Calculated properties

At the PET-OMat-S (machine-learned potential) level, the (010) surface of NiSi (space group Pmmn) (6.5 Å film) shows a surface formation energy of 1.7 J/m2.
According to optB88-vdW, Pt2Si3 (0001) (space group P63/mmc) (18.1 Å film) (remark: doubtful: it includes the strain energy of another functional's geometry) has a surface formation energy of 1.2 J/m2.
According to PBE, the (11-20) surface of PtCoO2 (space group R-3m) (8.6 Å film) has a surface formation energy of 1.5 J/m2.
According to PET-OMAD-S (machine-learned potential), MoHfN2O2 (110) (space group C2/m) (11.2 Å film) (remark: doubtful: the cells may differ in a second way, such as a distortion that only some of them made, so their differences needn't come from the stated change) has a surface formation energy of 0.6 J/m2.
At the PBEsol level, CoTi (110) (space group Pm-3m) (12.5 Å film) shows a surface formation energy of 2.0 J/m2.
At the PBEsol level, the (11-20) surface of InGa2As2Sb (space group P3m1) (4.2 Å film) shows a surface formation energy of 0.5 J/m2.
According to LDA, the (11-20) surface of Pb2TeS (space group R-3m) (10.9 Å film) (remark: doubtful: it includes the strain energy of another functional's geometry) has a surface formation energy of 0.6 J/m2.
According to PET-OMat-S (machine-learned potential), ordered Sn0.2Ge0.8S0.2Te0.8 (11-20) (space group R3m) (6.3 Å film) has a surface formation energy of 0.3 J/m2.
At the PBE level, hexagonal WO3 (11-20) (space group P6/mmm) (12.4 Å film) shows a surface formation energy of 1.2 J/m2.
At the r2SCAN level, Co2ThSi2 (100) (space group I4/mmm) (4.0 Å film) (remark: doubtful: it includes the strain energy of another functional's geometry) shows a surface formation energy of 2.0 J/m2.
According to r2SCAN, the (010) surface of MoP2 (space group Cmc21) (5.6 Å film) has a surface formation energy of 1.4 J/m2.
According to PBEsol, the (001) surface of monoclinic HfO2 (space group P21/c) (7.9 Å film) (remark: doubtful: it includes the strain energy of another functional's geometry) has a surface formation energy of 1.6 J/m2.
According to PBE, ordered Hf0.5Ti0.5Si (110) (space group P21/m) (9.0 Å film) has a surface formation energy of 2.1 J/m2.
According to PBE+D3(BJ), the (110) surface of zinc-blende GaAs (space group F-43m) (4.0 Å film) (remark: doubtful: it includes the strain energy of another functional's geometry) has a surface formation energy of 0.7 J/m2. As measured, it has a surface energy of 0.87 J/m² ((110) face, fracture energy, fracture experiments).
According to PBEsol, ordered Mg0.5Cd0.5Ag (110) (space group Fm-3m) (9.3 Å film) has a surface formation energy of 0.9 J/m2.
At the LDA level, the (110) surface of Heusler MnCo2Sb (space group Fm-3m) (4.2 Å film) (remark: doubtful: it includes the strain energy of another functional's geometry) shows a surface formation energy of 1.8 J/m2.